{"compound": "amorphous multicomponent oxide with In, Ga and Zn cations in a mole ratio of 5:1:3", "system": "Zn atom (bonded to 5 O; to 6 O without the defect; 3.60 Å from the defect) at an O vacancy (charge +2; the missing O was bonded to 4 In; nearest metals In at 2.2 Å, In at 2.4 Å, In at 2.4 Å, In at 2.4 Å and Zn at 3.6 Å)", "method": "HSE06 on r2SCAN geometries", "remark": "such values missed their lab check; a learned potential made the glass", "quadrupole coupling C_Q of ⁶⁷Zn [MHz]": 7.8}
{"compound": "amorphous SiO2 with 4.1 OH per nm², carrying the product of O-H* + Mo(cht)(CO)3 → O-Mo(CO)3(cht·H)*", "system": "reaction Mo(CO)3(cht·H)* + H2 → Mo(CO)2(cht·H)(H2)* + CO, at a gas pressure of 10 Pa, in a 1.45 nm² simulation cell", "method": "transition-state theory on HSE06-D3(BJ)//r2SCAN+rVV10", "remark": "not checked against measurements; from a constrained structure, not a true saddle; one patch of a glass that a learned potential made; the slab has a lower form; with estimated vibrations", "log10 of the rate constant of the reaction from the adsorbed state in s⁻¹ (250 °C)": -0.6}
{"compound": "bare (0001) face of ruthenium", "system": "reaction Hf(NMe2)4 → C8H23HfN4* + H* (by C-H scission; Hf(NMe2)4 = tetrakis(dimethylamido)hafnium) at a full inhibitor layer of N,N-dimethylaniline (bound by PhNMe2 → C8H10N* + ½ H2; 1.9 per nm²), at a gas pressure of 10 Pa, in a 1.57 nm² simulation cell", "method": "transition-state theory on optB88-vdW//r2SCAN+rVV10", "remark": "not checked against measurements; assumes that the H is carried off; the inhibitors move aside, over an unknown barrier; with estimated vibrations", "log10 of the net rate per site in s⁻¹, ignoring competing reactions (150 °C)": -12.3, "log10 of the net rate per site in s⁻¹, ignoring competing reactions (250 °C)": -11.2, "log10 of the net rate per site in s⁻¹, ignoring competing reactions (350 °C)": -10.5}
{"compound": "transfer of one hydrogen atom from adsorbed Mo(NH)Br to the Mo/N-terminated β-Mo2N(001) surface to leave adsorbed MoNBr", "method": "r2SCAN+rVV10//rev-vdW-DF2", "remark": "the same calculation in rev-vdW-DF2 missed its lab check", "activation barrier from the adsorbed reactant [eV]": 1.08}